DFT results

Q: What does HISS give for an O vacancy near the interface of Hf0.5Zr0.5O2/SiO2 on Si(001) (1.8 Å into the amorphous Hf0.5Zr0.5O2 from interface 3, the second interface of SiO2 with Hf0.5Zr0.5O2, at a site bonded to 1 Hf + 1 Si, Fermi level at the VBM of Si, against O2 molecules) (remark: one site in one model; not converged with the cell's size; a lower structure may be missing; not checked against measurements)?
A: The formation energy of the defect with charge q = +2 is 6.47 eV.

Q: What does r2SCAN+rVV10//rev-vdW-DF2 give for Ta((CH3)3CNH)N adsorbed on N-terminated ε-TaN(10-11) (remark: the same calculation in rev-vdW-DF2 missed its lab check)?
A: The reaction energy to form it from solid tantalum and gaseous CH4, NH3 and H2 is 0.34 eV.